compound; system; theory; remark; result
a-HfO2 with a surface OH coverage of 6.7 per nm²; "reaction O-[C5H13O2Si]* + HfCp(NMe2)3 → O-Hf(C5H5)(NMe2)2* + [C5H13O2Si]NMe2* (HfCp(NMe2)3 = (cyclopentadienyl)tris(dimethylamido)hafnium) at a full inhibitor layer of trimethoxy(propyl)silane (bound by Si(nPr)(OMe)3 + H* → SiC5H13O2* + CH4O; 2.5 per nm²), less one molecule per cell,, cell footprint 1.19 nm², gas pressure set to 10 Pa"; transition-state theory on optB88-vdW//r2SCAN+rVV10; "not checked against measurements; a by-product's leaving isn't counted; a higher saddle may lie on the way; an unconfirmed saddle; one patch of a glass that a learned potential made; other bonds change too; the product can fall back, so it assumes a further step that takes 1 s; with estimated vibrations"; "log10 of the net rate per site in s⁻¹, ignoring competing reactions (150 °C) -15.3; log10 of the net rate per site in s⁻¹, ignoring competing reactions (250 °C) -15.0; log10 of the net rate per site in s⁻¹, ignoring competing reactions (350 °C) -15.5"
methylated amorphous SiO2 (a model of SiOCH), with 2.8 Si-CH3 and 1.4 OH per nm², carrying the product of O-H* + Ru(tmm)(CO)3 → O-Ru(CO)3(tmm·H)*; reaction Ru(CO)3(tmm·H)* + H2 → RuH(CO)3* + tmm·H2, cell footprint 1.45 nm², gas pressure set to 10 Pa; transition-state theory on r2SCAN+rVV10; "not checked against measurements; one patch of a glass that a learned potential made; the precursor's own reaction is doubtful; the slab may have a lower form"; "log10 of the net rate per site in s⁻¹, ignoring competing reactions (150 °C) -10.6; log10 of the net rate per site in s⁻¹, ignoring competing reactions (250 °C) -8.1; log10 of the net rate per site in s⁻¹, ignoring competing reactions (350 °C) -6.3; log10 of the net rate per site in s⁻¹, ignoring competing reactions (450 °C) -5.1"
a-Si3N4 with 4.3 NH2/nm² and 4.3 NH/nm²; "reaction [C4H11N]* + MoO2Cl2 → [C4H11N]·MoO2Cl2 at a full inhibitor layer of butylamine (bound by BuNH2 → C4H11N*; 1.7 per nm²), cell footprint 1.16 nm², gas pressure set to 10 Pa"; transition-state theory on rev-vdW-DF2//r2SCAN+rVV10; "not checked against measurements; an unconfirmed saddle; its edge-sharing tetrahedra may be unusually reactive; one patch of a glass that a learned potential made; the slab has a lower form; with estimated vibrations"; "log10 of the net rate per site in s⁻¹, ignoring competing reactions (250 °C) 4.2; log10 of the net rate per site in s⁻¹, ignoring competing reactions (400 °C) 4.2; log10 of the net rate per site in s⁻¹, ignoring competing reactions (550 °C) 4.1"
Cu(111) (clean surface); "reaction Hf(NMe2)4 → C8H23HfN4* + H* (by C-H scission; Hf(NMe2)4 = tetrakis(dimethylamido)hafnium) at a full inhibitor layer of methanesulfonic acid (bound by MeSO3H → CH3SO3* + ½ H2; 5.4 per nm²), cell footprint 1.48 nm², gas pressure set to 10 Pa"; transition-state theory on r2SCAN+rVV10; "not checked against measurements; an inhibitor lifts off the surface, over an unknown barrier; an unconfirmed saddle; includes a rearrangement of the surface; the inhibitors move aside, over an unknown barrier; the reference layer relaxed to a lower form; with estimated vibrations"; "log10 of the net rate per site in s⁻¹, ignoring competing reactions (150 °C) -11.7; log10 of the net rate per site in s⁻¹, ignoring competing reactions (250 °C) -10.5; log10 of the net rate per site in s⁻¹, ignoring competing reactions (350 °C) -9.6"
bare W(110); "reaction HfCp(NMe2)3 → Hf(C5H5)(NMe2)2* + NMe2* (HfCp(NMe2)3 = (cyclopentadienyl)tris(dimethylamido)hafnium) at a full inhibitor layer of bis(dimethylamino)dimethylsilane (bound by SiMe2(NMe2)2 → SiC4H12N* + C2H6N*; 1.3 per nm²), 1.48 nm² cell, gas at 10 Pa"; transition-state theory on optB88-vdW//r2SCAN+rVV10; "not checked against measurements; an unconfirmed saddle; the inhibitors move aside, over an unknown barrier; the product can fall back, so it assumes a further step that takes 1 s; with estimated vibrations"; "log10 of the net rate per site in s⁻¹, ignoring competing reactions (150 °C) -32.3; log10 of the net rate per site in s⁻¹, ignoring competing reactions (250 °C) -29.9; log10 of the net rate per site in s⁻¹, ignoring competing reactions (350 °C) -28.3"
bare Ru(0001); "reaction [C4H9S]* + Ru(dmbd)(CO)3 → [C4H9S]Ru(dmbd)(CO)2* + CO (Ru(dmbd)(CO)3 = tricarbonyl(2,3-dimethylbutadiene)ruthenium) at a full inhibitor layer of butanethiol (bound by BuSH → C4H9S* + ½ H2; 5.7 per nm²), 1.57 nm² cell, gas at 10 Pa"; transition-state theory on optB88-vdW//r2SCAN+rVV10; "not checked against measurements; from a constrained structure, not a true saddle; the final products' energy is unknown; with estimated vibrations"; "log10 of the net rate per site in s⁻¹, ignoring competing reactions (150 °C) -73.8; log10 of the net rate per site in s⁻¹, ignoring competing reactions (250 °C) -60.2; log10 of the net rate per site in s⁻¹, ignoring competing reactions (350 °C) -51.0"
a-Al2O3 with a surface OH coverage of 7.2 per nm²; "reaction [C5H7O2]* + Mo(NMe2)4 → NMe2* + [C5H7O2]Mo(NMe2)3* (Mo(NMe2)4 = tetrakis(dimethylamido)molybdenum) at a full inhibitor layer of acetylacetone (enol) (bound by Hacac + OH* → C5H7O2* + H2O; 3.6 per nm²), cell footprint 1.11 nm², gas pressure set to 10 Pa"; transition-state theory on r2SCAN+rVV10; "not checked against measurements; a higher saddle may lie on the way; from a constrained structure, not a true saddle; in the adsorbed product the ligand only bridges to the surface; one patch of a glass that a learned potential made; the product can fall back, so it assumes a further step that takes 1 s; the slab has a lower form; with estimated vibrations"; "log10 of the net rate per site in s⁻¹, ignoring competing reactions (150 °C) -35.7; log10 of the net rate per site in s⁻¹, ignoring competing reactions (250 °C) -32.4; log10 of the net rate per site in s⁻¹, ignoring competing reactions (350 °C) -30.2"
bare TiN(100) surface; "reaction Mo(NtBu)2(NMe2)2 → Mo(NtBu)2(NMe2)* + NMe2* (Mo(NtBu)2(NMe2)2 = bis(tert-butylimido)bis(dimethylamido)molybdenum) at a full inhibitor layer of aniline (bound by aniline → C6H6N* + ½ H2; 4.5 per nm²), less one molecule per cell,, cell footprint 1.78 nm², gas pressure set to 10 Pa"; transition-state theory on r2SCAN+rVV10; "not checked against measurements; a higher saddle may lie on the way; from a constrained structure, not a true saddle; other bonds change too; the inhibitors move aside, over an unknown barrier; with estimated vibrations"; "log10 of the net rate per site in s⁻¹, ignoring competing reactions (150 °C) -33.7; log10 of the net rate per site in s⁻¹, ignoring competing reactions (250 °C) -28.7; log10 of the net rate per site in s⁻¹, ignoring competing reactions (350 °C) -25.2"
a-TiO2 with a surface OH coverage of 4.1 per nm²; "reaction [C4H9O3P]H* + Ru(EtCp)2 → [C4H9O3P]Ru(EtCp)* + EtCpH (Ru(EtCp)2 = bis(ethylcyclopentadienyl)ruthenium) at a full inhibitor layer of butylphosphonic acid (bound by BuPO3H2 + OH* → PC4H10O3* + H2O; 3.4 per nm²), cell footprint 1.46 nm², gas pressure set to 10 Pa"; transition-state theory on optB88-vdW//r2SCAN+rVV10; "not checked against measurements; one patch of a glass that a learned potential made; with estimated vibrations"; "log10 of the net rate per site in s⁻¹, ignoring competing reactions (150 °C) -19.9; log10 of the net rate per site in s⁻¹, ignoring competing reactions (250 °C) -16.4; log10 of the net rate per site in s⁻¹, ignoring competing reactions (350 °C) -14.0"